amorphous InGaZnO4 quenched at 270 K/ps, O atom (neighbours Zn at 1.93 Å (which has 4 O), Zn at 1.97 Å (5 O), Zn at 2.03 Å (4 O), Zn at 2.03 Å (5 O)), defect-free cell from quench 3, reconstructed into a lower-energy geometry, 1 eV spectral smearing, energy scale anchored to the experimental peak of ZnO by r2SCAN with half a core hole (remark: such values missed their lab check; a learned potential made the glass) -> oxygen K-edge XAS onset (0.25 Mb cross-section threshold) 532.63 eV, O K-edge absorption centroid position in the 528–548 eV window 538.82 eV, energy of the sole O K-edge XANES peak 535.7 eV